IrLiSnTi [F-43m] by HSE06 hybrid DFT → calculated band gap E_g 1.76 eV
AlB2-type Si₂Y by DFT-LDA (remark: without LO-TO splitting) → highest optical phonon frequency at Γ 424 cm^-1
NOTe₂ [P-1] by DFT (PBEsol) (remark: doubtful: it includes the strain energy of another functional's geometry) → formation energy 0.18 eV per atom
AgAlMo₅Ru [Pmm2] by DFT (PBEsol) → density 9.909 g/cm³, average nearest-neighbor distance 2.485 Å, a-axis lattice constant 4.904 Å, cell parameter along the b axis 4.937 Å, lattice parameter c 4.954 Å, mean bond length between the Ag site and its 12 nearest neighbours 2.771 Å
C₃HfTa₂ [Immm] by MACE-MPA-0 (machine-learned potential) → atomic volume 11.5 A^3/atom
GeSi₄Sn [P3m1] by HSE06 hybrid DFT → calculated smallest valence-to-conduction band gap at the same k-point 0.859 eV, directional harmonic mean hole mass ⟨1/m_h*⟩⁻¹ 0.178 m₀
Zr2MnFeRu4 [I4/mmm] by r2SCAN meta-GGA → min. optical phonon freq. at Γ (imag. as negative) 111.7 cm^-1
HgPb₂S₅Sn₂ [Cm] by MACE-MPA-0 (machine-learned potential) → bulk modulus K 32 GPa